Simulation summary

[HSE06 on r2SCAN geometries] a-InZnO (In:Zn = 1:2), H on metal at an O vacancy holding one H (charge +1) (remark: such values missed their lab check, which had only other elements; a learned potential made the glass; some sites include a lasting rearrangement of the glass): size of the quadrupole coupling C_Q of ²H (mean over 21 sites) = 0.049 MHz, size of the quadrupole coupling C_Q of ²H (lowest of 21 sites) = 0.030 MHz, size of the quadrupole coupling C_Q of ²H (highest of 21 sites) = 0.066 MHz, scatter (1σ) of the size of the quadrupole coupling C_Q of ²H (over 21 sites) = 0.010 MHz, size of the quadrupole coupling C_Q of ²H (mean over the 4 sites where it's bonded to 1 In and 1 Zn) = 0.048 MHz, size of the quadrupole coupling C_Q of ²H (mean over the 4 sites where it's bonded to 1 In and 2 Zn) = 0.042 MHz
[r²SCAN] amorphous In-Ga-Zn oxide (In:Ga:Zn = 5:1:6), H on metal at an O vacancy holding one H (charge -1; with two electrons trapped on metals) (remark: such values missed their lab check, which had only other elements; a learned potential made the glass; most sites may ionize in a larger cell; some sites aren't minima in HSE06; some sites include a lasting rearrangement of the glass; most sites are probably less stable than at charge +1): size of the quadrupole coupling C_Q of ²H (mean over the 10 sites where it's bonded to 1 In and 1 Zn) = 0.060 MHz, size of the quadrupole coupling C_Q of ²H (mean over the 3 sites where it's bonded to 2 Zn) = 0.073 MHz
[HSE06 on r2SCAN geometries] amorphous In-Ga-Zn oxide (In:Ga:Zn = 2:1:2), H on metal at an O vacancy holding two H (charge +2) (remark: such values missed their lab check, which had only other elements; a learned potential made the glass; some sites aren't minima in HSE06; some sites include a lasting rearrangement of the glass): size of the quadrupole coupling C_Q of ²H (mean over 7 sites) = 0.056 MHz, size of the quadrupole coupling C_Q of ²H (lowest of 7 sites) = 0.031 MHz, size of the quadrupole coupling C_Q of ²H (highest of 7 sites) = 0.076 MHz, scatter (1σ) of the size of the quadrupole coupling C_Q of ²H (over 7 sites) = 0.017 MHz
[LAK on r2SCAN geometries] a-InGaO (In:Ga = 1:2), hydroxyl's H at interstitial H (charge +1) (remark: such values missed their lab check, which had only other elements; a learned potential made the glass; some sites aren't minima in HSE06; some sites include a lasting rearrangement of the glass): size of the quadrupole coupling C_Q of ²H (mean over the 10 sites where its O is bonded to 1 In and 1 Ga) = 0.240 MHz, size of the quadrupole coupling C_Q of ²H (mean over the 4 sites where its O is bonded to 1 In and 2 Ga) = 0.216 MHz